Calculations on rock-salt lithium iodide with r²SCAN+rVV10 yield an ω_max(Γ) with LO-TO splitting of 289 cm⁻¹ and a zone-center LO phonon frequency of 289 cm⁻¹.